Calculated properties

Q: What does r²SCAN give for the crystalline TiN/a-HfO$_2$ interface (remark: a learned potential made the glass)?
A: The work function of the separated electrode is 2.644 eV and the unrelaxed W$_{ad}$ is 1.686 J/m^2.